Simulation summary

Calculations on ordered RuGe0.4Si0.6 in P4/mmm with r2SCAN+rVV10 yield a calculated VBM–CBM gap of 0.00 eV. With HSE12s, we obtain for wurtzite MgTe in P63mc (-0.75% biaxial strain in the (0001) plane) a calculated lowest direct bandgap of 3.358 eV, a total energy per atom referenced to zero strain of 0.812 meV per atom and an average in-plane stress (tensile positive) of -0.518 GPa. Measurements on unstrained MgTe (β, wurtzite, P63mc) find a band gap of 3.49 eV (direct). With vdW-DF-cx, we obtain for Cs2LiAlCl6 in Fm-3m a Poisson's ratio (Voigt–Reuss–Hill average) of 0.243, a vL (polycrystal) of 3.933 km s⁻¹, a transverse wave speed cT in a polycrystalline solid of 2.291 km s⁻¹ and a θD from the mean sound velocity of 260.2 K. Calculations on NbIO4F2 in P1 with SevenNet-0+D3(BJ) (machine-learned potential) yield a θD from the mean sound velocity of 276.4 K. Calculations on NiRh3Si8 in Pm-3m with DFT (r2SCAN) yield an E_form of -0.48 eV/atom. Calculations on MgPdTe in F-43m with hybrid DFT (HSE06) (remark: doubtful: it includes the strain energy of another functional's geometry) yield an E_form of -0.89 eV/atom. Calculations on Sc2S2O6ClF in Pm with DFT (PBEsol) yield a direction-averaged optical dielectric constant of 3.243 and an orientationally averaged refractive index in the long-wavelength limit of 1.801. Calculations on MgTiIrRh in F-43m with DFT (r2SCAN) (remark: doubtful) yield a ρ(300 K) of 11.5 μΩ cm. Calculations on Pb3SnSeTe3 in P4/mmm (+3% (001) biaxial strain) with optB88-vdW yield a V/N of 36.7 Å³ per atom. Calculations on TiVNi6 in Cmmm with SevenNet-0 (machine-learned potential) yield a V/N of 11.5 Å³ per atom. Calculations on ordered Mg0.5Zn0.5O in I41/amd (-2.25% (001) biaxial strain) with GW (G0W0@r2SCAN) yield a calculated VBM–CBM gap of 4.08 eV. In the lab, Mg0.5Zn0.5O (alloy) shows a band gap of 4.5 eV (film, metastable solid solution). With r2SCAN+SOC, we obtain for ScIn6GaN8 in P3m1 (remark: doubtful: it includes the strain energy of another functional's geometry) an E_form of -0.36 eV/atom. Calculations on NaNCO in R-3 (at a pressure of 4 GPa) with hybrid DFT (HSE06) yield a calculated VBM–CBM gap of 6.31 eV. Calculations on BaB2PbO6 in R-3 (+3% (10-10) biaxial strain) with DFT (r2SCAN) yield a low-frequency dielectric constant of 12.7. Calculations on HfSn2Te6 in P-3m1 with rVV10 (remark: without LO-TO splitting) yield a highest optical phonon frequency at Γ of 159 cm-1. With hybrid DFT (HSE06), we obtain for K2HgBr3Cl in Cm a calculated VBM–CBM gap of 3.07 eV. Calculations on YAgSeS in P3m1 with AM05 yield a V/N of 23.8 Å³ per atom. With DFT (PBEsol), we obtain for MnFe2Si in Fm-3m (+1.6% biaxial strain in the (110) plane, other dimensions held) a DOS within ~0.2 eV of EF of 1.006 states/eV per atom, a mean Fermi velocity ⟨vF⟩ of 1.320 10⁵ m/s, a spin polarization ratio near the Fermi energy of 97.73 %, a maximum local spin moment of 2.476 Bohr magnetons, a total energy per atom referenced to zero strain of 9.944 meV per atom and an average in-plane stress (tensile positive) of 9.084 GPa. With DFT (PBEsol), we obtain for LuScAu2O6 in P2/m (+1.5% (100) biaxial strain) (remark: doubtful: the gap is so narrow that the bands may be crossed or inverted) a calculated VBM–CBM gap of 0.14 eV. Calculations on PdCuIn4 in P4/mmm with DFT (r2SCAN) yield a V/N of 21.3 Å³ per atom. Calculations on BaNi3 in R-3m (ε_[0001] = -2%, uniaxial) with hybrid DFT (HSE06) (remark: without LO-TO splitting) yield a highest optical phonon frequency at Γ of 158 cm-1. With PET-OMAD-S (machine-learned potential), we obtain for LaTeF in P-6m2 a second-order elastic constant C44 of 44.06 GPa, a Poisson's ratio (Voigt–Reuss–Hill average) of 0.232, a vL (polycrystal) of 3.571 km s⁻¹, a transverse wave speed cT in a polycrystalline solid of 2.110 km s⁻¹ and a θD from the mean sound velocity of 242.8 K. With DFT (r2SCAN), we obtain for Ag5Pt in Pmmm a density ρ of 12.07 g/cc, a ⟨dNN⟩ of 2.842 Å and a mean Pt–neighbor distance (12 nearest neighbors) of 2.862 Å. With MS-PBEl, we obtain for Ca3AuN in Pm-3m (+2.4% uniaxial strain along [001]) a DOS within ~0.2 eV of EF of 0.542 states/eV per atom, a total energy per atom referenced to zero strain of 3.788 meV per atom and a longitudinal stress in uniaxial tension (+) or compression (−) of 2.147 GPa.